Computed values

According to PBEsol on HSE06 geometries, the mean line of the regular O atoms inside the amorphous SiO2 in a stack of SiO<sub>2</sub> on Si<sub>0.75</sub>Ge<sub>0.25</sub>(001) biaxially strained to the Si lattice constant (remark: one small model of the interface; the alloy is an ordered stand-in) has a standard deviation over atoms of the initial-state O 1s shift of 0.15 eV.
According to PBEsol on HSE06 geometries, the mean line of the regular O atoms inside the amorphous Y2O3 in a stack of bilayer of a-Y<sub>2</sub>O<sub>3</sub> on top of a-SiO<sub>2</sub> (remark: one small model of the interface) has a standard deviation over atoms of the initial-state O 1s shift of 0.17 eV.
According to DFT-r2SCAN, the 99 O atoms in amorphous In-Ga-Zn oxide (In:Ga:Zn = 2:1:1) (defect-free, quenched sample 3) (remark: not checked against measurements; a learned potential made the glass) has a standard deviation over atoms of the initial-state O 1s shift of 0.33 eV, a lowest initial-state O 1s binding-energy shift (relative to their mean) of -0.80 eV and a highest initial-state O 1s binding-energy shift (relative to their mean) of 0.96 eV.
At the PBEsol on HSE06+D3(BJ) geometries level, the mean line of the regular O atoms inside the amorphous SiO2 in a stack of amorphous SiO<sub>2</sub>/monolayer MoS<sub>2</sub> stack (remark: one small model of the interface) shows a standard deviation over atoms of the initial-state O 1s shift of 0.13 eV.